At the DFT-r2SCAN level, rhombohedral rhodium platinum arsenide Rh12Pt2As7(10-10) in R-3 shows a surface energy of 1.64 J/m2.

At the DFT-r2SCAN level, hexagonal Hf-In compound Hf2In(20-21) in P6_3/mmc shows a surface energy of 1.60 J/m2.

According to DFT-r2SCAN, cubic titanium rhenium oxide Ti4Re2O(110) in Fd-3m has a surface energy of 2.32 J/m2.

At the DFT-r2SCAN level, orthorhombic Ta-Ni-Ru compound TaNi2Ru(140) in Ama2 (no spin) shows a surface energy of 2.76 J/m2.

According to DFT-r2SCAN, monoclinic osmium zinc aluminum germanide Os4ZnAl6Ge(001) in P2 has a surface energy of 2.41 J/m2.

According to r²SCAN+rVV10, monoclinic yttrium aluminum nitride YAl3N4(11-1) in Cm has a surface energy of 1.62 J/m2.

According to DFT-r2SCAN, rhombohedral ordered Hf0.8Ti0.2N(10-17) in R-3m has a surface energy of 1.78 J/m2.

According to DFT-r2SCAN, the (011) surface of RuSi in Pnma has a surface energy of 2.02 J/m2.

According to DFT-r2SCAN, orthorhombic yttrium nickel rhodium arsenide Y3Ni2RhAs3(113) in Cmcm (no spin) has a surface energy of 1.35 J/m2.

According to DFT-r2SCAN, hexagonal hafnium gallium nitride Hf2Ga2N(10-12) in P6_3/mmc (remark: perhaps lowered by a distortion) has a surface energy of 1.51 J/m2.

According to r²SCAN+rVV10, triclinic ZrGe8Si3Se24(100) in P1 has a surface energy of 0.49 J/m2.

According to r²SCAN+rVV10, triclinic Li2Mg2Hg3Al2S9(-312) in P1 has a surface energy of 0.65 J/m2.

According to r²SCAN+rVV10, hexagonal K-Hg compound K2Hg(11-23) in P6_3/mmc has a surface energy of 0.08 J/m2.

At the DFT-r2SCAN level, the (110) surface of Li10Mg3Zn7N10 in Pmn21 shows a surface energy of 1.42 J/m2.

At the DFT-r2SCAN level, hexagonal yttrium silver cadmium fluoride YAgCdF6(10-11) in P-6 (remark: may be polar) shows a surface energy of 0.74 J/m2.

According to DFT-r2SCAN, the (100) surface of ThAuIn in F-43m has a surface energy of 1.31 J/m2.

At the r²SCAN+rVV10 level, orthorhombic tantalum nitride Ta3N5(110) in Cmcm shows a surface energy of 1.46 J/m2.

According to DFT-r2SCAN, the (11-22) surface of Ti5Si3C in P63/mcm has a surface energy of 2.18 J/m2.

At the DFT-r2SCAN level, the (010) surface of Ti6O7N3 in Cm shows a surface energy of 1.08 J/m2.

At the DFT-r2SCAN level, tetragonal Zr-Pt-Be compound ZrPt8Be4(101) in I4/mmm shows a surface energy of 1.73 J/m2.

According to DFT-r2SCAN, rhombohedral CoMnScSbO6(01-12) in R3 (remark: may be polar) has a surface energy of 1.14 J/m2.

According to DFT-r2SCAN, orthorhombic Li2Ca4SiTe3(102) in Pmmn (remark: may be polar) has a surface energy of 0.57 J/m2.

At the DFT-r2SCAN level, the (010) surface of ZnBe3Te4 in Pmn21 shows a surface energy of 0.37 J/m2.

At the DFT-r2SCAN level, monoclinic potassium sodium aluminum oxide KNa10Al11O22(130) in Cm (remark: may be polar) shows a surface energy of 1.40 J/m2.